Computed values

1. the reaction CH3CH2I(g) → C(s) + CH4(g) + HI(g): rev-vdW-DF2 (remark: not checked against measurements) electronic reaction energy -0.24 eV, reaction free energy with each gas at 1 bar (200 °C) -0.93 eV, reaction free energy with each gas at 1 bar (300 °C) -1.03 eV, reaction free energy with each gas at 1 bar (400 °C) -1.14 eV
2. the reaction 1/2 [Cu(iPr-amd)]2(g) + 7/2 [Al(CH3)2Cl]2(g) + 7/2 H2(g) → CuAl2(s) + Al(iPr-amd)(CH3)2(g) + 4 Al(CH3)3(g) + 7 HCl(g), iPr-amd: N,N'-diisopropylacetamidinate: r2SCAN+rVV10//rev-vdW-DF2 (remark: this method missed its lab check, putting depositions too far uphill) electronic reaction energy 10.93 eV, reaction free energy with each gas at 1 bar (200 °C) 7.01 eV, reaction free energy with each gas at 1 bar (300 °C) 6.24 eV, reaction free energy with each gas at 1 bar (400 °C) 5.49 eV
3. reaction Rh(acac)3(g) + 5 AlH(CH3)2(g) → RhAl(s) + 4 AlH2(CH3)(g) + 3 CH2CCHCCH(g) + 3 HCHO(g) + 3 CO(g) + 9 H2(g), acac: acetylacetonate: rev-vdW-DF2 (remark: this method missed its lab check, putting depositions too far uphill) electronic reaction energy 21.89 eV, reaction free energy with each gas at 1 bar (200 °C) 8.30 eV, reaction free energy with each gas at 1 bar (300 °C) 6.03 eV, reaction free energy with each gas at 1 bar (400 °C) 3.78 eV
4. reaction Pt(CH3)2(CO)2(g) + SiH4(g) → PtSi(s) + 2 CO(g) + 2 H2(g) + 2 CH3(g): rev-vdW-DF2 (remark: this method missed its lab check, putting depositions too far uphill) electronic reaction energy 2.63 eV, reaction free energy with each gas at 1 bar (200 °C) -0.20 eV, reaction free energy with each gas at 1 bar (300 °C) -0.71 eV, reaction free energy with each gas at 1 bar (400 °C) -1.22 eV
5. reaction IrH(PF3)4(g) + SiH2Cl2(g) → IrSi(s) + 4 PF3(g) + 1/2 H2(g) + 2 HCl(g): r2SCAN+rVV10//rev-vdW-DF2 (remark: this method missed its lab check, putting depositions too far uphill) electronic reaction energy 3.09 eV, reaction free energy with each gas at 1 bar (200 °C) -0.40 eV, reaction free energy with each gas at 1 bar (300 °C) -1.05 eV, reaction free energy with each gas at 1 bar (400 °C) -1.70 eV
6. the reaction RuO4(g) + 8 N2H4(g) → Ru(s) + 8 NHNH(g) + 4 H2(g) + 4 H2O(g): rev-vdW-DF2 (remark: this method missed its lab check, putting depositions too far uphill) electronic reaction energy 4.39 eV, reaction free energy with each gas at 1 bar (200 °C) -1.83 eV, reaction free energy with each gas at 1 bar (300 °C) -2.82 eV, reaction free energy with each gas at 1 bar (400 °C) -3.80 eV
7. reaction TaBr5(g) + 7 SiH2Cl2(g) → TaSi2(s) + 5/2 SiHCl3(g) + 5/2 SiH2Br2(g) + 13/2 HCl(g): RPBE//rev-vdW-DF2 (remark: this method missed its lab check, putting depositions too far uphill) electronic reaction energy 3.52 eV, reaction free energy with each gas at 1 bar (200 °C) 1.46 eV, reaction free energy with each gas at 1 bar (300 °C) 1.07 eV, reaction free energy with each gas at 1 bar (400 °C) 0.66 eV
8. the reaction 3 Rh(CH2CHCH2)(CO)2(g) + 8 SiH3Cl(g) → Rh3Si4(s) + 3 CH3CHCH2(g) + 4 SiCl2(g) + 6 CO(g) + 21/2 H2(g): r2SCAN+rVV10//rev-vdW-DF2 (remark: this method missed its lab check, putting depositions too far uphill) electronic reaction energy 2.86 eV, reaction free energy with each gas at 1 bar (200 °C) -5.19 eV, reaction free energy with each gas at 1 bar (300 °C) -6.73 eV, reaction free energy with each gas at 1 bar (400 °C) -8.28 eV
9. reaction MoO2Br2(g) + 5 SiH2I2(g) → MoSi2(s) + SiBr2(g) + 2 SiO(g) + 5 H2(g) + 5 I2(g): optB88-vdW//rev-vdW-DF2 (remark: this method missed its lab check, putting depositions too far uphill) electronic reaction energy 8.39 eV, reaction free energy with each gas at 1 bar (200 °C) 4.25 eV, reaction free energy with each gas at 1 bar (300 °C) 3.46 eV, reaction free energy with each gas at 1 bar (400 °C) 2.67 eV
10. the reaction 4 IrAl(s) + Ir(acac)3(g) → 2 Al2O3(s) + 5 Ir(s) + 39/4 C(s) + 21/4 CH4(g), acac: acetylacetonate: optB88-vdW//rev-vdW-DF2 (remark: this method missed its lab check, putting depositions too far uphill) electronic reaction energy -18.72 eV, reaction free energy with each gas at 1 bar (200 °C) -20.86 eV, reaction free energy with each gas at 1 bar (300 °C) -21.21 eV, reaction free energy with each gas at 1 bar (400 °C) -21.55 eV
11. reaction Ti(CH3)Cl3(g) + 5/2 [AlCl3]2(g) + 15/2 H2(g) → Al3Ti(s) + Al(CH3)Cl2(g) + AlCl(g) + 15 HCl(g): RPBE//rev-vdW-DF2 (remark: this method missed its lab check, putting depositions too far uphill) electronic reaction energy 16.91 eV, reaction free energy with each gas at 1 bar (200 °C) 12.52 eV, reaction free energy with each gas at 1 bar (300 °C) 11.62 eV, reaction free energy with each gas at 1 bar (400 °C) 10.74 eV
12. reaction 1/2 [Ta(CH3O)5]2(g) + 8 AlH3(N(CH3)3)(g) → Al3Ta(s) + 5 AlH2(CH3O)(g) + 8 N(CH3)3(g) + 7 H2(g): rev-vdW-DF2 (remark: this method missed its lab check, putting depositions too far uphill) electronic reaction energy 3.86 eV, reaction free energy with each gas at 1 bar (200 °C) -4.46 eV, reaction free energy with each gas at 1 bar (300 °C) -6.04 eV, reaction free energy with each gas at 1 bar (400 °C) -7.62 eV
13. reaction of gaseous W(CO)6 with 2 SiH3CH3(g) to give solid WSi2, 6 CO(g), 2 H2(g) and 2 CH4(g): RPBE//rev-vdW-DF2 (remark: this method missed its lab check, putting depositions too far uphill) electronic reaction energy 2.84 eV, reaction free energy with each gas at 1 bar (200 °C) -1.73 eV, reaction free energy with each gas at 1 bar (300 °C) -2.62 eV, reaction free energy with each gas at 1 bar (400 °C) -3.50 eV
14. the reaction 49/6 NiAl(s) + Ni(acac)2(g) → 11/6 Ni5Al3(s) + 4/3 Al2O3(s) + 13/2 C(s) + 7/2 CH4(g), acac: acetylacetonate: RPBE//rev-vdW-DF2 (remark: this method missed its lab check, putting depositions too far uphill) electronic reaction energy -11.12 eV, reaction free energy with each gas at 1 bar (200 °C) -12.04 eV, reaction free energy with each gas at 1 bar (300 °C) -12.17 eV, reaction free energy with each gas at 1 bar (400 °C) -12.30 eV
15. the reaction Rh(cod)Cp(g) + 1/9 (CH3)3CNH2(g) → Rh(s) + 5/6 cod(g) + 7/6 CpH(g) + 5/18 CH3CCH(g) + 1/9 HCN(g), cod: 1,5-cyclooctadiene: RPBE//rev-vdW-DF2 (remark: this method missed its lab check, putting depositions too far uphill) electronic reaction energy 0.86 eV, reaction free energy with each gas at 1 bar (200 °C) -0.41 eV, reaction free energy with each gas at 1 bar (300 °C) -0.65 eV, reaction free energy with each gas at 1 bar (400 °C) -0.89 eV
16. reaction Mo(CH2CHCH2)Cp(CO)2(g) + 8 NH3(g) → Mo(s) + 8 HCN(g) + 2 CO(g) + 13 H2(g): optB88-vdW//rev-vdW-DF2 (remark: this method missed its lab check, putting depositions too far uphill) electronic reaction energy 17.82 eV, reaction free energy with each gas at 1 bar (200 °C) 5.66 eV, reaction free energy with each gas at 1 bar (300 °C) 3.77 eV, reaction free energy with each gas at 1 bar (400 °C) 1.85 eV
17. reaction 15 AlH3(N(CH3)3)(g) + 2 IrF6(g) → Ir2Al9(s) + 6 AlHF2(g) + 15 N(CH3)3(g) + 39/2 H2(g): RPBE//rev-vdW-DF2 (remark: this method missed its lab check, putting depositions too far uphill) electronic reaction energy -33.14 eV, reaction free energy with each gas at 1 bar (200 °C) -48.51 eV, reaction free energy with each gas at 1 bar (300 °C) -51.47 eV, reaction free energy with each gas at 1 bar (400 °C) -54.45 eV
18. reaction Co(tmeda)Cl2(g) + 3/2 Si2H6(g) → CoSi2(s) + tmeda(g) + SiCl2(g) + 9/2 H2(g), tmeda: tetramethylethylenediamine: optB88-vdW//rev-vdW-DF2 (remark: this method missed its lab check, putting depositions too far uphill) electronic reaction energy -1.03 eV, reaction free energy with each gas at 1 bar (200 °C) -3.44 eV, reaction free energy with each gas at 1 bar (300 °C) -3.87 eV, reaction free energy with each gas at 1 bar (400 °C) -4.31 eV
19. the reaction IrH(PF3)4(g) + 1/8 (CH3)3CNH2(g) → Ir(s) + 4 PF3(g) + 1/2 CH4(g) + 1/8 NH3(g): RPBE//rev-vdW-DF2 (remark: this method missed its lab check, putting depositions too far uphill) electronic reaction energy 1.31 eV, reaction free energy with each gas at 1 bar (200 °C) -1.56 eV, reaction free energy with each gas at 1 bar (300 °C) -2.10 eV, reaction free energy with each gas at 1 bar (400 °C) -2.64 eV
20. reaction Co(CO)3(NO)(g) → Co(s) + CO2(g) + 2 CO(g) + 1/2 N2(g): r2SCAN+rVV10//rev-vdW-DF2 (remark: this method missed its lab check, putting depositions too far uphill) electronic reaction energy -0.59 eV, reaction free energy with each gas at 1 bar (200 °C) -2.24 eV, reaction free energy with each gas at 1 bar (300 °C) -2.56 eV, reaction free energy with each gas at 1 bar (400 °C) -2.88 eV
21. the reaction Ru(tmm)(CO)3(g) + 6 AlH3(N(CH3)3)(g) → RuAl6(s) + CH3C(CH2)CH3(g) + 6 N(CH3)3(g) + 3 CO(g) + 8 H2(g), tmm: trimethylenemethane: rev-vdW-DF2 (remark: this method missed its lab check, putting depositions too far uphill) electronic reaction energy -0.83 eV, reaction free energy with each gas at 1 bar (200 °C) -7.78 eV, reaction free energy with each gas at 1 bar (300 °C) -9.16 eV, reaction free energy with each gas at 1 bar (400 °C) -10.54 eV
22. reaction 2 Ru(dmbd)(CO)3(g) + Si3H8(g) → Ru2Si3(s) + 6 C2H2(g) + 6 CO(g) + 8 H2(g), dmbd: 2,3-dimethylbutadiene: RPBE//rev-vdW-DF2 (remark: this method missed its lab check, putting depositions too far uphill) electronic reaction energy 15.96 eV, reaction free energy with each gas at 1 bar (200 °C) 3.05 eV, reaction free energy with each gas at 1 bar (300 °C) 0.75 eV, reaction free energy with each gas at 1 bar (400 °C) -1.56 eV
23. reaction Ni(acac)2(g) + SiH3CH3(g) → NiSi(s) + 1/2 CH2CCHCCH(g) + 3/2 CH3CCH(g) + 4 CO(g) + 6 H2(g), acac: acetylacetonate: rev-vdW-DF2 (remark: this method missed its lab check, putting depositions too far uphill) electronic reaction energy 10.34 eV, reaction free energy with each gas at 1 bar (200 °C) 2.08 eV, reaction free energy with each gas at 1 bar (300 °C) 0.65 eV, reaction free energy with each gas at 1 bar (400 °C) -0.78 eV
24. reaction Sc(acac)3(g) + 6 Al(CH3CH(CH2)CH3)3(g) → Al3Sc(s) + 3 Al(CH3CH(CH2)CH3)2(acac)(g) + 6 CH3CH(CH3)CH3(g) + 6 CH3C(CH2)CH3(g), acac: acetylacetonate: r2SCAN+rVV10//rev-vdW-DF2 (remark: this method missed its lab check, putting depositions too far uphill) electronic reaction energy -2.02 eV, reaction free energy with each gas at 1 bar (200 °C) -7.77 eV, reaction free energy with each gas at 1 bar (300 °C) -8.91 eV, reaction free energy with each gas at 1 bar (400 °C) -10.02 eV